First-principles data

Rh₅Si₂B [Pbam, no. 55] by r2SCAN -> maximum ρλ over the transport axes 34.8 ×10⁻¹⁶ Ω m²